Simulation summary

At the N12 level, Cs3AuCl2 (cesium gold chloride) [I4/mmm] shows a harmonic mean of the directional hole effective masses of 0.816 m_0.